When NaLiCdO2 (space group P3m1) (+3% biaxial strain in the (11-20) plane) is calculated with r²SCAN+D4 (remark: without LO-TO splitting), the highest zone-center phonon is 498 cm⁻¹. When BaAl2O4 (space group Ama2) (+1% biaxial strain in the (001) plane) is calculated with GGA-PBEsol (remark: without LO-TO splitting), the highest zone-center phonon is 907 cm⁻¹.